formula  symmetry  case  method  result  expt.
tetragonal Pd7GaAs2  No. 139  Si-on-Ga substitution, 1/5 substitution  r2SCAN+rVV10  substitution energy 0.43 eV  -
aluminum sulfide  -  2D sheet  LDA  computed widest DOS gap near the Fermi level E_F 3.043 eV; computed ε(lowest unoccupied) − ε(highest occupied) 3.043 eV  -
Sr3V2O8  R-3m  Zn substituting for V, 1 in 4  r2SCAN+rVV10  computed widest DOS gap near the Fermi level E_F 2.551 eV  undoped Sr3V2O8 (rhombohedral, R-3m): optical gap = 3.85 eV (fundamental absorption boundary, optical absorption)
triclinic Se5S3  No. 1  -  HSE06+D3(BJ)  computed VBM–CBM gap 1.15 eV  -